Simulation summary

tetragonal NaBaOI in P4/nmm / rev-vdW-DF2 / cell volume per atom 29.5 Å³ per atom
LaPd2Pt in P4/mmm / DFT-r2SCAN / cell volume per atom 18.6 Å³ per atom
orthorhombic Li2MgHfO4 in Imm2 / DFT-r2SCAN / cell volume per atom 9.8 Å³ per atom
Cd2SiS4 in I-42m / DFT-HSE06 / calculated direct gap Eg^dir 3.67 eV
half-Heusler LiMgSb in F-43m / DFT-HSE06 / enthalpy of formation -0.68 eV atom⁻¹
TlAsO4 in I-4 / DFT-r2SCAN / D_calc 5.48 g/cm3 / energy above the convex hull of competing phases 93 meV atom⁻¹ / cohesive energy 3.75 eV atom⁻¹
α-LiAlO2 in R-3m / DFT-r2SCAN / high-frequency dielectric constant ε∞ 2.91 / frequency of the softest optical mode at the Brillouin-zone center 254 cm-1 / highest phonon frequency at Γ with the non-analytical term correction 854 cm-1
orthorhombic Ni3InAs in Pbcm / DFT-r2SCAN / cell volume per atom 13.7 Å³ per atom
hexagonal Mg3NiPt2Sn3 in P-62m / DFT-r2SCAN / D_calc 8.95 g/cm3 / energy above the convex hull of competing phases 46 meV atom⁻¹ / cohesive energy 3.97 eV atom⁻¹ / DOS at EF 0.31 per eV per atom
K5(NO2)(OH)4 in P1 / HSE06+D3 / calculated electronic band gap 4.22 eV
tetragonal LiHg2Sn in P4/mmm / DFT-r2SCAN / enthalpy of formation -0.12 eV atom⁻¹
ThRh3 in Pm-3m / DFT-r2SCAN / enthalpy of formation -0.73 eV atom⁻¹; vs experiment: formation enthalpy = -321.7 kJ/mol (cubic, 298 K)